α-cristobalite SiO2(101) slab bearing 4.9 single silanols (≡Si-OH) per square nanometer of surface, band of the Si-O stretch of OH bonded to Si (3 modes per cell) at the reacting site after the step O-HfCl3* + MeNH2 → O-HfCl2(NHMe)* + HCl (earlier: HfCl4 binds at O-H and loses Cl as HCl), lateral cell size 1.6 nm² | r2SCAN+rVV10 (remark: such values missed their lab check in r2SCAN+rVV10; the product may have lower forms) | harmonic vibrational frequency of the band's lowest mode 943 1/cm | harmonic frequency ω of the band's highest-frequency mode 979 1/cm